First-principles data

- CH3OH* → CH2OH* + H* on the Si-terminated C54-TiSi2(111) surface: harmonic transition-state theory on RPBE//rev-vdW-DF2 log10 of the rate constant of the forward reaction in s⁻¹ at 200 °C -1.8, log10 of the rate constant of the forward reaction in s⁻¹ at 300 °C 0.6, log10 of the rate constant of the forward reaction in s⁻¹ at 400 °C 2.4, log10 of the reverse reaction rate per site in s⁻¹ at unit coverages and 300 °C 3.0, log10 of the fraction of gas-phase collisions with the surface that lead to reaction at 300 °C -17.0
- HBr adsorbed on Co(0001), with a full layer of H in fcc hollows, coverage 1.19 per nm², intact: r²SCAN+rVV10 net Bader charge of the adsorbate -0.02 e, adsorption-induced work function change 0.33 eV, unsigned net spin moment of the adsorbate by Hirshfeld population analysis 0.00 μ_B
- single Zr atom on free-standing monolayer 1H-WS2 with a V_WS3 vacancy complex (one W and three neighbouring S, cut from the upper face): rev-vdW-DF2 on r²SCAN+rVV10 geometries (remark: the same calculation in r2SCAN+rVV10 missed its lab check) binding energy at the most stable site, relative to the free atom (positive = bound) 8.61 eV, relative energy of the deepest site (zero: adatom on pristine sheet) -6.11 eV
- otherwise H-covered 4H-SiC(11-20), reaction C2H4(g) → C2H4* (addition to dangling bonds; one C atom bonds to the bare site) at a bare Si atom, a neighbouring C bears H, 1.07 nm² cell: RPBE//r²SCAN+rVV10 (remark: not checked against measurements) E(product) − E(separated reactants) -0.25 eV